## (0001) face of hexagonal-phase La$_{2}$O$_{3}$ after hydroxylation, with OH at an areal density of 10.0 nm⁻², Si atom (in H2ISi; bonded to 2 H and I, and to O of the surface) of reacted SiH2I2 (split into H2ISi (on O) and I (on La)), coverage 0.83 per nm²
r²SCAN ΔSCF on r²SCAN+rVV10 geometries results
remark: not checked against measurements; one of several forms of this termination; the surface is metastable, as it has a lower form; other products may be lower
ΔE$_{B}$(Si 2p3/2), initial-state part (vs. Si bound to 2 H and 2 I in gas-phase SiH$_{2}$I$_{2}$): -2.38 eV

## ruthenium (0001) bearing a complete H adlayer in the fcc positions, Si atom (in a molecule with no bond to the surface; bonded to N and 3 C) of intact adsorbed trimethyl(pyrrolidino)silane, coverage 0.99 per nm²
r²SCAN ΔSCF on r²SCAN+rVV10 geometries results
remark: not checked against measurements
initial-state part of the Si 2p3/2 shift (relative to Si bonded to N and 3 C in gaseous SiMe3(NC4H8), after adding the adsorbate-free surface's work function): 0.68 eV